Task: estimate the DFT (r2SCAN) result for Mg4Pd15Sn (P4/mmm).
Answer: L* 82, color coordinate a* 0.00, CIE 1976 b* coordinate -2 and C* 2

Q: What does DFT (r2SCAN) give for K2LiGaAs2 (Cmce)?
A: The energy above the hull (EAH) is 0.0 meV per atom, the cohesive energy per atom is 2.70 eV/atom and the ρ is 3.41 g/cm³.

Q: What does r²SCAN+rVV10 give for orthorhombic FrLi2Bi (Pmmn, no. 59)?
A: The formation energy is -0.59 eV/atom.

Q: What does r²SCAN+rVV10 give for trigonal CsRbNaAs (P-3m1, no. 164)?
A: The energy above the hull (EAH) is 0.0 meV per atom, the cohesive energy per atom is 1.94 eV/atom and the ρ is 3.54 g/cm³.

Task: estimate the DFT (r2SCAN) result for orthorhombic Bi2CrO6 (Aea2, no. 41).
Answer: energy above the hull (EAH) 24 meV per atom, cohesive energy per atom 4.35 eV/atom, ρ 7.55 g/cm³ and formation enthalpy with spin-orbit coupling -1.452 eV/atom

Q: What does DFT (r2SCAN) give for tetragonal Sr2ZnTe2F2 (P-4m2, no. 115)?
A: The ab-plane effective electron mass is 0.23 m₀ and the m_e*[001] is 0.54 m₀.

Task: estimate the DFT (r2SCAN) result for tetragonal TcPt3 (I4/mmm, no. 139).
Answer: N(E_F) with SOC 0.66 per eV per atom

Task: estimate the DFT (r2SCAN) result for TbBO3 (Ama2).
Answer: formation energy -3.30 eV/atom

Task: estimate the r²SCAN+U result for CuCrAsO6 (P42nm).
Answer: number of 4p electrons per arsenic atom in filled states 1.1, occupied As 4p band centre relative to the VBM -6.41 eV, number of 2p electrons per oxygen atom in filled states 4.9 and occupied O 2p band centre relative to the VBM -3.58 eV

Task: estimate the DFT (r2SCAN) result for orthorhombic Sc4GaS2 (Cmcm, no. 63).
Answer: stiffness matrix element C11 150 GPa, stiffness matrix element C12 73.5 GPa, stiffness matrix element C13 46.0 GPa, stiffness matrix element C22 131 GPa, stiffness matrix element C23 67.6 GPa and stiffness matrix element C33 160 GPa

Task: estimate the DFT (r2SCAN) result for triclinic Zn4NiSe5 (P1, no. 1).
Answer: Pugh ratio (K/G) 2.52, longitudinal acoustic velocity 4.29 km/s, transverse acoustic velocity 2.19 km/s, v_m 2.45 km/s, Debye temperature 259 K and lower limit of lattice thermal conductivity 0.61 W/(m K)

Task: estimate the DFT (r2SCAN) result for Cu4Ag3Au2 (C2/m).
Answer: N(E_F) with SOC 0.27 per eV per atom